formula; space group; system; functional; remark; result
short-circuited W(110)/Hf0.5Zr0.5O2(001)/W(110) capacitor with a polar Pca2_1 film; -; 8 cation planes thick, ordered alloy, bcc W strained to the oxide's in-plane lattice, abrupt single-domain model, P relative to fluorite (cubic), top W electrode with its interface plane replaced by Ti; PBEsol with a finer k-mesh on r²SCAN+rVV10 geometries; not checked against measurements; [E(P↑) − E(P↓)]/A 0.74 J m-2
diffusion of the interstitial H along the (103)[010] symmetric tilt grain boundary in C11b MoSi2; -; -; r²SCAN; not checked against measurements; energy of the defect at the boundary minus that of the same defect in bulk MoSi2 0.05 eV
HCOOH(a) → CHOH(a) + O(a) on Ru(0001) precovered with 2.9 trimethylenemethane/nm²; -; 1.02 nm² cell, tmm: trimethylenemethane; harmonic transition-state theory on RPBE//rev-vdW-DF2; "the barrier may be too high, as the path starts above the reactants' lowest state; the reactant is unbound in this method, so this means little"; "log10(k1/s⁻¹), forward step, T = 200 °C 2.4; log10(k1/s⁻¹), forward step, T = 300 °C 4.3; log10(k1/s⁻¹), forward step, T = 400 °C 5.6"
amorphous indium-zinc oxide (1:3 In:Zn); -; "O atom (of a hydroxyl; neighbours Zn at 1.94 Å (which has 4 O), In at 2.06 Å (6 O); H at 0.999 Å; 1.0 Å from the defect) at interstitial H (charge +1; as a hydroxyl; nearest metals Zn at 2.3 Å, Zn at 2.5 Å, In at 2.6 Å, In at 2.9 Å and Zn at 2.9 Å), spectrum broadened by 1 eV, photon energies calibrated using the experimental ZnO peak"; LAK with a full core hole on r²SCAN geometries; "not checked against measurements; a learned potential made the glass; includes a lasting rearrangement of the glass"; "absolute height of the 1st of 2 peaks in the oxygen K-edge absorption spectrum 0.95 Mb; maximum cross-section σ_max of O K-edge absorption peak 2 of 2 1.24 Mb"
quartz (silica); P3221; Ge–Na defect pair (Ge_Si–Na_i), total spin moment of 0 μB in the +1 charge state and 1 μB in the 0 charge state, with a metastable structure in the 0 charge state; HSE06; "one charge is never the lowest (negative U); the carrier changes its orbital on the way; such barriers missed their lab check, and real ones can be far lower"; classical barrier for hole capture at charge state 0 (configuration-coordinate diagram) 2.02 eV
free-standing wurtzite (P6_3mc) ZnO(10-10) slab with 6 cation layers; -; 1 Mg (on Zn) per 34 Å² 2×1 cell, clean faces, dopants at the film centre; LDA on r²SCAN+rVV10 geometries; not checked against measurements; "solution energy (taking up rock-salt MgO and giving off wurtzite ZnO) 0.258 eV per Mg; absolute value of the change in the vacuum potential jump on dopant incorporation 0.01 eV"
Ni2Si (dinickel silicide); Pnma; Re in an interstitial position (Re_i); r²SCAN; "not checked against measurements; it pushes an atom of Ni off its site"; Re defect formation energy (reference: elemental bulk Re) 4.01 eV
monoclinic ZrO2; P21/c; Cl on O's site next to F on O's site, charge -1, spin 1/2, on the O site with 3 Zr at a mean 2.09 Å and the O site with 3 Zr at a mean 2.09 Å, about C1 symmetry, nucleus: Zr with 5 O at 2.11 to 2.27 Å, 1 F at 2.35 Å and 1 Cl at 2.41 Å, 4.52 Å from the atom with the most spin; PBEsol on HSE06 geometries; "not checked against measurements; this charge is never the stable one"; quadrupole interaction constant eQV_zz/h for zirconium-91 -38.7 MHz
gaseous C2H; -; name: ethynyl radical; binary-encounter-Bethe (BEB) theory on G0W0 levels//ωB97X-D3(BJ); not checked against measurements; "σ_ion (total, electron impact, 100 eV) 4.00 Å²; σ_ion (total, electron impact, 200 eV) 3.16 Å²; σ_ion (total, electron impact, 500 eV) 1.85 Å²; σ_ion (total, electron impact, 1000 eV) 1.12 Å²"
additional B atom in a-Ta36Si14N50; -; in one cell, at the highest saddle of the easiest endless path, with nearby atoms N 1.42, Si 1.94, Si 2.14, Ta 2.51, Ta 2.96 Å away, without zero-point energy; PBEsol on rescaled r²SCAN geometries; "not checked against measurements; for H in metallic glasses such barriers are mostly above the measured ones; a learned potential made the glass"; "Ea for permeation per atom, referenced to α-rhombohedral B 1.73 eV; activation barrier for diffusion 2.63 eV"
bare β-Ga2O3(010); -; etch step CH3F(g) → CH3 (on 1 O) + F (on 2 Ga), with the surface's Ga-O parted (CH3F breaking its C-F bond), 1.37 nm² cell; r²SCAN+rVV10; "the surface is metastable, as it has a lower form; charges from the smooth valence density"; "summed Bader partial charge of the atoms supplied by the gas (transition state) -0.08 e; q_Bader summed over the atoms from the gas (adsorbed product state) -0.15 e"
rutile tin dioxide; P42/mnm; substitutional Mn impurity at the Sn site (MnSn), net magnetization 4 μB (q = +1), 3 μB (q = 0); HISS; such barriers missed their lab check, and real ones can be far lower; "classical electron capture barrier at charge +1 from the configuration coordinate diagram 0.66 eV; Marcus-theory energy barrier to electron capture, initial charge +1 0.66 eV; classical barrier for hole capture at charge state 0 (configuration-coordinate diagram) 0.02 eV; ΔEb for h⁺ capture (Marcus), initial charge state 0 0.02 eV"
a-In–Ga–Zn–O with cation ratio In:Ga:Zn = 2:1:1; -; "In atom (bonded to 5 O; 3.95 Å from the defect) at an O vacancy (charge +2; the missing O was bonded to 2 Ga and 1 Zn; nearest metals Ga at 1.8 Å, Zn at 1.9 Å, Ga at 2.7 Å, Ga at 2.7 Å and Ga at 3.4 Å)"; r²SCAN; "such values missed their lab check, which had only other elements; a learned potential made the glass"; "¹¹⁵In NMR quadrupolar coupling parameter C_Q -309 MHz; EFG tensor asymmetry 0.86"
[Ba(NH3)(OH)(H2O)6]⁺ cation in water; -; distorted dodecahedral, singlet; ωB97M-V/SMD//B3LYP-D4 with no outer waters; -; "WBI(Ba–NH3) 0.05; Ba–OH Wiberg bond index 0.06; highest Wiberg bond index (WBI) between Ba and a coordinated water molecule 0.04"
gaseous CuClBr; -; name: bromochlorocopper; binary-encounter-Bethe (BEB) theory on G0W0 levels//ωB97X-D3(BJ); not checked against measurements; "σ_max (total electron-impact ionization) 10.1 Å²; electron kinetic energy at the ionisation cross-section peak (E_peak) 79 eV"
one Li atom on free-standing monolayer 1H-WS2 with two S vacancies, one in each face and as close as they can be; -; where it lands; r²SCAN+rVV10; -; shortest Li-S distance 2.62 Å